First-principles data

[LAK on r2SCAN geometries] InGaZnO4 with an amorphous structure, O atom (neighbours Zn at 1.97 Å (which has 4 O), Zn at 2.04 Å (3 O), Zn at 2.07 Å (4 O), In at 2.13 Å (5 O); 2.78 Å from the defect) at an O vacancy (charge 0; the missing O was bonded to 1 Ga and 2 Zn; nearest metals Zn at 1.6 Å, Ga at 1.7 Å, Zn at 1.8 Å, Zn at 2.7 Å and Zn at 3.3 Å) (remark: such values missed their lab check; a learned potential made the glass): ¹⁷O quadrupolar coupling constant C_Q = -2.08 MHz, η (EFG) = 0.72